DFT results

| formula | case | theory | remark | result |
|---|---|---|---|---|
| free-standing (112) slab of tetragonal (P42/nmc) Hf0.5Zr0.5O2 with 8 cation layers | 2 H2O adsorbed on each side of the slab per 37 Å² cell, Hf and Zr on alternating planes, indexed to a 3.6 × 3.6 × 5.2 Å bulk cell | r²SCAN+rVV10 | not checked against measurements; it may have no barrier to the lower form; only metastable | average net cation charge from Bader analysis in cation layer 1 from the surface, mean of both surfaces 2.66 e; average net cation charge from Bader analysis in cation layer 2 from the surface, mean of both surfaces 2.65 e; average net cation charge from Bader analysis in cation layer 3 from the surface, mean of both surfaces 2.69 e; average net cation charge from Bader analysis in cation layer 4 from the surface, mean of both surfaces 2.68 e |
| a free-standing (112) film of 8 cation layers cut from tetragonal (P42/nmc) HfO2 | indexed on a 3.6 × 3.6 × 5.2 Å cell, with 2 × (O replaced by 2 F) on each face per 36 Å² cell | r²SCAN+rVV10 | not checked against measurements; it may have no barrier to the lower form; only metastable | average Bader charge on the cations of cation plane 1, counting from the surface of higher vacuum energy 2.70 e; average Bader charge on the cations of cation plane 2, counting from the surface of higher vacuum energy 2.68 e; average Bader charge on the cations of cation plane 3, counting from the surface of higher vacuum energy 2.66 e; average Bader charge on the cations of cation plane 4, counting from the surface of higher vacuum energy 2.66 e; average Bader charge on the cations of cation plane 5, counting from the surface of higher vacuum energy 2.67 e; average Bader charge on the cations of cation plane 6, counting from the surface of higher vacuum energy 2.66 e |
| substrate-free ZrO2 film 5 cation layers thick, cut parallel to the (111) plane of the monoclinic P21/c crystal | 1 O replaced by 2 F apiece on each surface per 49 Å² cell | r²SCAN+rVV10 | not checked against measurements | average net cation charge from Bader analysis in cation layer 1 from the surface, mean of both surfaces 2.68 e; average net cation charge from Bader analysis in cation layer 2 from the surface, mean of both surfaces 2.67 e; average net cation charge from Bader analysis in cation layer 3 from the surface, mean of both surfaces 2.67 e |
| freestanding anatase-phase (I41/amd) TiO2 nanosheet with (101) faces and 4 cation layers | cell: 2×1, cell area: 39 Å², HF uptake: 4 per face per cell | r²SCAN+rVV10 | not checked against measurements; some molecules are loosely bound and turn easily; sensitive to the arrangement of H | average Bader charge on the cations of cation plane 1, counting from the surface of higher vacuum energy 2.39 e; average Bader charge on the cations of cation plane 2, counting from the surface of higher vacuum energy 2.36 e; average Bader charge on the cations of cation plane 3, counting from the surface of higher vacuum energy 2.36 e; average Bader charge on the cations of cation plane 4, counting from the surface of higher vacuum energy 2.37 e |
| unsupported ultrathin film of alpha-phase Al2O3 (corundum, R-3c) consisting of 12 cation layers parallel to (10-10) | indexing cell 4.8 Å × 4.8 Å × 13.0 Å, O-to-NH substitution density of 3 per 62 Å² per side | r²SCAN+rVV10 | not checked against measurements | average net cation charge from Bader analysis in cation layer 1 from the surface, mean of both surfaces 2.45 e; average net cation charge from Bader analysis in cation layer 2 from the surface, mean of both surfaces 2.50 e; average net cation charge from Bader analysis in cation layer 3 from the surface, mean of both surfaces 2.51 e; average net cation charge from Bader analysis in cation layer 4 from the surface, mean of both surfaces 2.52 e; average net cation charge from Bader analysis in cation layer 5 from the surface, mean of both surfaces 2.52 e; average net cation charge from Bader analysis in cation layer 6 from the surface, mean of both surfaces 2.52 e |